DFT results

With PBE, we obtain for Fe3GeS4O (space group P-6m2) (+1.2% isotropic strain within the (0001) plane) a strain normal to the (0001) plane of -0.415 %.

Calculations on titanium(IV) oxide (space group P3221) (-0.8% isotropic strain within the (0001) plane) with PBE yield a strain normal to the (0001) plane of 1.046 %.

Calculations on HgS (space group P63mc) (+2.25% biaxial strain in the (0001) plane) with PBEsol yield a strain normal to the (0001) plane of -2.020 %.

With PBEsol, we obtain for Mo2WTa2C5 (space group P3m1) (+2% isotropic strain within the (0001) plane) a strain normal to the (0001) plane of -0.745 %.

With PBE+D3(BJ), we obtain for ReMo2WS8 (space group P3m1) (+0.5% isotropic strain within the (0001) plane) a strain normal to the (0001) plane of -0.238 %.

Calculations on silver chromium diselenide (space group R3m) (+1% isotropic strain within the (0001) plane) with PBE yield a strain normal to the (0001) plane of -0.800 %.

With rev-vdW-DF2, we obtain for boron monophosphide (space group P-6m2) (+2% isotropic strain within the (0001) plane) a strain normal to the (0001) plane of 0.118 %.

With PBE, we obtain for LaHg2 (space group P6/mmm) (-1% biaxial strain in the (0001) plane) a strain normal to the (0001) plane of 1.242 %.

Calculations on W2Mo2SSe7 (space group P3m1) (-2.4% biaxial strain in the (0001) plane) with PBE+D3(BJ) yield a strain normal to the (0001) plane of 0.956 %.

With PBE, we obtain for Zn5S3SeTe (space group R3m) (-1.2% isotropic strain within the (0001) plane) a strain normal to the (0001) plane of 0.729 %.

With PBE, we obtain for magnesium silicon nitride (space group P3m1) (+0.5% isotropic strain within the (0001) plane) a strain normal to the (0001) plane of -0.206 %.

Calculations on AgNiAsCl (space group R3m) (-0.75% biaxial strain in the (0001) plane) with PBEsol yield a strain normal to the (0001) plane of 0.540 %.

Calculations on Pd2HfTe4Se2 (space group P3m1) (+1.6% isotropic strain within the (0001) plane) with PBE+D3(BJ) yield a strain normal to the (0001) plane of -1.584 %.

Calculations on ZnPbNCl (space group P3m1) (-1.5% isotropic strain within the (0001) plane) with rev-vdW-DF2 yield a strain normal to the (0001) plane of 0.660 %.

With PBEsol, we obtain for MgGeN2 (space group R-3m) (-2% biaxial strain in the (0001) plane) a strain normal to the (0001) plane of 0.498 %.

With r2SCAN+rVV10, we obtain for Sn2Sb2Te5 (space group R3m) (+1% isotropic strain within the (0001) plane) a strain normal to the (0001) plane of -1.110 %.